DFT results

## GaSCl (No. 11)
HSE06+D3 results
shortest distance from Ga to another atom: 2.119 Å